DFT results

| formula | system | method | remark | E_ad (negative values indicate attraction to the surface) [eV] |
|---|---|---|---|---|
| SnCl4 adsorbed on α-quartz SiO2(0001) with 9.7 geminal silanols per nm² | coverage 0.70 per nm², intact | r2SCAN+rVV10 | this method missed its lab check | -0.65 |